DFT results

We ran HSE06 on r²SCAN geometries on an O atom (bonded to 2 In, 1 Ga and 1 Zn at 1.87 to 2.43 Å) in reduced-density amorphous InGaZnO4 (ρ = 5.53 g cm⁻³) (defect-free, quenched sample 4) (remark: such values missed their lab check; a learned potential made the glass) and found that its C_Q(¹⁷O) is -2.86 MHz.